Calculated properties

Hg4Mg2SeTe5 in Cm by PET-MAD-S 1.6 (machine-learned potential) => formation energy from the elements -0.53 eV/atom